ScAlBi2O6 in Cm by MACE-MPA-0 (machine-learned potential) (remark: doubtful: the cell and its end members may not have kept one structure) => alloy formation enthalpy from the C2/m parent compounds ScBiO3 and AlBiO3 10.43 meV atom⁻¹